SevenNet-0 (machine-learned potential) predicts that kesterite Cu2ZnSnSe4 (space group I-4) (+1% biaxial strain in the (100) plane) has an energy relative to the unstrained cell of 0.679 meV/atom and a mean in-plane stress, positive in tension of 0.453 GPa.

DFT-PBE predicts that a sheet of Ge2SSe (+2.4% biaxial strain in its plane) has an energy relative to the unstrained cell of 6.267 meV/atom and a mean in-plane stress, positive in tension of 1.017 N/m.

PBE+D3(BJ) predicts that Ca3PTaO7 (space group #107) has an energy of formation of -2.63 eV per atom.

DFT-PBEsol gives CuSc2KO4 (space group #12) (at 8 GPa) a volume of 12.2 Å³ per atom.

DFT-PBE predicts that CoNi4Si10 (space group R-3m) (-0.75% uniaxial strain along [0001]) has a volume of 13.2 Å³ per atom.

DFT-PBE predicts that PdIrFe2 (space group #123) (+1.6% biaxial strain in the (001) plane) has a strain normal to the (001) plane of -1.824 %.

CHGNet 0.3.0 (machine-learned potential) predicts that BTO (space group #6) (+1.5% biaxial strain in the (001) plane) has an energy relative to the unstrained cell of 2.924 meV/atom and a mean in-plane stress, positive in tension of 1.229 GPa.

DFT-PBEsol predicts that manganese(II) sulfide (space group #36) (+1% uniaxial strain along [001], other dimensions held) has a mean distance to the nearest neighbour of 2.322 Å, a shortest distance from Mn to its first shell of neighbours of 2.322 Å and a longest distance from Mn to its first shell of neighbours of 2.339 Å.

DFT-PBEsol gives a two-dimensional structure of ZnCdCl4 a calculated band gap of 4.14 eV.

DFT-r2SCAN predicts that cubic perovskite calcium hafnate (at 1.5 GPa) (remark: doubtful) has a volume of 13.4 Å³ per atom.

DFT-PBEsol gives NaAuC2N2 (space group R-3) (-0.5% biaxial strain in the (0001) plane) an energy relative to the unstrained cell of 0.155 meV/atom and a mean in-plane stress, positive in tension of -0.163 GPa.

DFT-r2SCAN gives Mg6CdZnS8 (space group Cmmm) a mean electron mass of 0.34 electron masses.